DFT results

| Formula | Space group | System | experimental value | Functional | Remark | Heat of formation [eV per atom] |
|---|---|---|---|---|---|---|
| monoclinic NbMoIr$_2$Co$_4$ | No. 6 | (1,1) superlattice | - | BEEF-vdW | - | -0.20 |
| rhombohedral NbSeSH | No. 160 | (2,2) superlattice | - | HSE06+D3(BJ) | - | -0.98 |
| monoclinic IrGa$_2$ | No. 12 | - | - | PET-OMAD-S (machine-learned potential) | - | -0.41 |
| orthorhombic AgCu$_2$I$_2$Br$_2$ | No. 35 | (1,1) superlattice | - | LDA | doubtful: it includes the strain energy of another functional's geometry | -0.45 |
| tetragonal LaPtGaN | No. 129 | - | - | BEEF-vdW | - | -0.97 |
| Mg2RuIrZn2 | Cm | 2 + 2 superlattice | - | PET-OMat-S (machine-learned potential) | - | -0.15 |
| monoclinic BeCu$_2$SiSe$_2$S$_2$ | No. 6 | (2,2) superlattice | - | r²SCAN | - | -0.54 |
| Sr2Pt4SnGeSi2 | P-4m2 | 1 + 1 superlattice | - | GGA-PBEsol | - | -0.87 |
| tetragonal BaCa$_2$Mg | No. 99 | - | - | PBEsol+D3 | - | -0.02 |
| trigonal LiLaCu$_2$P$_2$ | No. 164 | - | - | HSE | doubtful: it includes the strain energy of another functional's geometry | -0.94 |
| TiPtSi2 | Cmcm | - | - | r²SCAN | - | -0.69 |
| rhombohedral ordered MgZr$_{0.5}$Ti$_{0.5}$O$_3$ | No. 146 | (2,2) superlattice | - | HSE | - | -3.19 |
| orthorhombic MgGeSbAs | No. 24 | (1,1) superlattice | - | r²SCAN | - | -0.22 |
| tetragonal ReGaSi | No. 129 | - | - | r²SCAN | - | -0.33 |
| tetragonal Hf$_2$Pd$_2$Ni$_2$ZnGa | No. 115 | (1,1) superlattice | - | OFR2 | - | -0.57 |
| TiRhCu2Ni2 | Imm2 | 1 + 1 superlattice | - | HSE | - | -0.15 |
| Fe6AlCd | Pm-3 | 1 + 1 superlattice | - | MACE-MPA-0 (machine-learned potential) | - | 0.12 |
| monoclinic ordered Ba$_{0.75}$Sr$_{0.25}$CaSi | No. 6 | - | - | r²SCAN | - | -0.53 |
| SnAsSe$_3$ | - | nanosheet | - | LDA | doubtful: it includes the strain energy of another functional's geometry | -0.18 |
| trigonal dimolybdenum carbide (Mo$_2$C) | No. 164 | - | Mo2C (hexagonal, P63/mmc): formation enthalpy -11 kcal/mol, or -0.159 eV/atom | r²SCAN | - | -0.11 |
| NbAs | I41md | - | - | GGA-PBEsol | - | -0.76 |
| monoclinic Ti$_2$W$_2$C$_3$ | No. 12 | - | - | r²SCAN | - | -0.62 |
| hexagonal V$_2$InC | No. 194 | - | - | GGA-PBEsol | - | -0.44 |
| tetragonal YLuLa$_6$O$_2$ | No. 123 | (1,1) superlattice | - | HSE | - | -1.16 |
| HfTiNb4 | Amm2 | 1 + 1 superlattice | - | GGA-PBEsol | - | 0.06 |
| tetragonal GeSiC | No. 119 | - | - | r²SCAN | - | 0.32 |
| SrGa3Al | I4mm | - | - | MACE-MPA-0 (machine-learned potential) | - | -0.38 |
| CuAgRb2Te2 | P-6m2 | - | - | PET-MAD-S 1.6 (machine-learned potential) | - | -0.73 |
| cubic TaW$_2$ | No. 227 | - | - | MACE-MPA-0 (machine-learned potential) | - | 0.02 |
| Mo2RhCo | P4/mmm | - | - | r²SCAN | - | 0.01 |
| Ir2SnPb | P-6m2 | - | - | HSE | doubtful: it includes the strain energy of another functional's geometry | -0.11 |
| monoclinic RhZn$_2$Ga | No. 11 | - | - | r²SCAN | - | -0.37 |